Calculated properties

trigonal NiAuAgIn2 (P3m1, No. 156) was studied in r2SCAN, where its ΔEf equals -0.1 eV atom⁻¹.